Compound; System; Method; Remark; Result
polar o-ZrO2 co-doped on the cation sublattice with La (6.25%) and Nb (6.25%); (001) epitaxial film, biaxial strain of +2%, alloy modelled by one Zr28La2Nb2O64 SQS, spatially uniform switching by oxygen transit through the metal planes, via Pbcm; DFT (r2SCAN); not checked against measurements; "ferroelectric switching energy barrier 157.4 meV per formula unit; energy of the switched state referenced to the as-built state, dopants staying on the same sites 0.9 meV per formula unit; half of the polarisation reversal 2P_s along the c-axis 76.8 μC/cm²"
Sr/Hf co-substituted wurtzite AlN with cation-site fractions of 4.17% Sr and 4.17% Hf; stress-free, single Al44Sr2Hf2N48 special quasirandom structure, lowest-barrier path found without constraints for polarization reversal in 48 formula units; r²SCAN+rVV10; not checked against measurements; ferroelectric switching energy barrier 77.6 meV per formula unit
Hf0.5Zr0.5O2 in the polar orthorhombic Pca2_1 phase; (101) epitaxial film, biaxial strain of +2%, alloy modelled by one Hf16Zr16O64 SQS, spatially uniform switching by oxygen transit through the metal planes, via Pbcm; r²SCAN+rVV10; not checked against measurements; "ferroelectric switching energy barrier 180.9 meV per formula unit; half of the polarisation reversal 2P_s along the c-axis 70.5 μC/cm²; out-of-plane component of the spontaneous polarization (Ps) 49.8 μC/cm²"
polar orthorhombic (Pca21) HfO2 with Gd on 6.25% of the cation sites and compensating vacancies on 1.56% of the O sites; (111) film at +3% biaxial strain, one quasi-random Hf30Gd2O63 cell, uniform polarization reversal with oxygen crossing the cation planes, through Pbcm; HSE06 on r²SCAN+rVV10 geometries; not checked against measurements; ferroelectric switching energy barrier 207.2 meV per formula unit